Calculated properties

triclinic C9H8ClNO3 (P-1) by r²SCAN+rVV10 -> splitting of the top two valence bands 0.20 eV
trigonal Ba3CaGe2O6 (P-3m1) by DFT (r2SCAN) -> splitting of the top two valence bands 1.09 eV
C10H16ClN2S4Sb (P-1) by r²SCAN+rVV10 -> splitting of the top two valence bands 0.00 eV
monoclinic Cs2Li2PbBr6 (C2/m) by r²SCAN+rVV10 -> splitting of the top two valence bands 0.57 eV
triclinic BaCa(O2)2 (P-1) by DFT (r2SCAN) -> splitting of the top two valence bands 0.02 eV
Pr2(C2O4)3·6H2O (P-1) by r²SCAN+rVV10 -> splitting of the top two valence bands 0.39 eV
orthorhombic Ba2CaPd3O6 (Fmmm) by DFT (r2SCAN) -> splitting of the top two valence bands 0.13 eV
C7H4BrF2NO (P212121) by r²SCAN+rVV10 -> splitting of the top two valence bands 0.00 eV
Rb2ZnBr4 (P21/c) by r²SCAN+rVV10 -> splitting of the top two valence bands 0.00 eV
orthorhombic Ac2IF5 (Immm) by DFT (r2SCAN) -> splitting of the top two valence bands 0.17 eV
orthorhombic RbGeSbO5 (Pna21) by DFT (r2SCAN) -> splitting of the top two valence bands 0.00 eV
monoclinic HfF4·3H2O (P21/c) by r²SCAN+rVV10 -> splitting of the top two valence bands 0.00 eV
monoclinic C7H7N3O (P21/c) by r²SCAN+rVV10 -> splitting of the top two valence bands 0.00 eV
Er2Mo3O10(SeO3)2·H2O (P21/m) by DFT (r2SCAN) -> splitting of the top two valence bands 0.16 eV
CsSb4O6Cl (P6/mmm) by r²SCAN+rVV10 -> splitting of the top two valence bands 0.02 eV
Na2DyWO4(PO4) (Ibca) by DFT (r2SCAN) -> splitting of the top two valence bands 0.00 eV
rhombohedral SmHIBr (R3m) by r²SCAN+rVV10 -> splitting of the top two valence bands 0.11 eV
monoclinic NaSrBO3 (P21/c) by DFT (r2SCAN) -> splitting of the top two valence bands 0.00 eV
monoclinic CsAgScCl5 (C2/c) by r²SCAN+rVV10 -> splitting of the top two valence bands 0.14 eV
trigonal Na2BaNiH8 (P-3m1) by DFT (r2SCAN) -> splitting of the top two valence bands 2.24 eV
monoclinic KTlZrS3 (P21/m) by r²SCAN+rVV10 -> splitting of the top two valence bands 0.19 eV
α-TeO2 by DFT (r2SCAN) -> splitting of the top two valence bands 0.04 eV
hexagonal LiAtO3 (P63) by DFT (r2SCAN) -> splitting of the top two valence bands 0.27 eV
triclinic SbCl2F5 (P-1) by r²SCAN+rVV10 -> splitting of the top two valence bands 0.02 eV
Rb2SrCdF6 (Fm-3m) by DFT (r2SCAN) -> splitting of the top two valence bands 0.00 eV
orthorhombic C7H6BrCl (Pna21) by r²SCAN+rVV10 -> splitting of the top two valence bands 0.00 eV
triclinic C4H8Li2N8O10 (P-1) by r²SCAN+rVV10 -> splitting of the top two valence bands 0.27 eV
tetragonal Na7O2Br3 (I4/mmm) by DFT (r2SCAN) -> splitting of the top two valence bands 0.00 eV
cubic Rb2CuScBr6 (Fm-3m) by r²SCAN+rVV10 -> splitting of the top two valence bands 0.00 eV
monoclinic C10H19N2O4P (P21) by r²SCAN+rVV10 -> splitting of the top two valence bands 0.00 eV
monoclinic Li4ZrS4 (C2/m) by DFT (r2SCAN) -> splitting of the top two valence bands 0.34 eV
Sr2Pb7O16 (R-3) by DFT (r2SCAN) -> splitting of the top two valence bands 0.00 eV